First-principles data

Calculations on Ge6Si9Sb (P1) (intermediate defect pair) with PBEsol yield a computed HOMO-LUMO gap of 0.000 eV.
With BEEF-vdW, we obtain for gallium incorporated on the tin sublattice (site 2 of 2) in SnSi3 (P-4m2) (1 of 6 replaced) a computed HOMO-LUMO gap of 0.000 eV.
With rVV10, we obtain for Zn substituting for Bi (next to 3 S) in Bi3Te2S (P-3m1) (1 in 18) a computed HOMO-LUMO gap of 0.000 eV.
With DSH, we obtain for indium incorporated on the iron sublattice (site 1 of 2) in Fe2K2Rb4O5 (Cm) (1 of 4 replaced) a computed HOMO-LUMO gap of 1.093 eV, a net spin magnetic moment per cell of 3 μ_B and a maximum site-projected spin moment of 3.787 μ_B.